PBE gives rock-salt gallium nitride a computed maximum gap around the Fermi energy of 0.384 eV and a computed electronic gap between occupied and empty levels of 0.384 eV. Experimentally, GaN (2H, P63mc) has a band gap of 3.39 eV (300 K).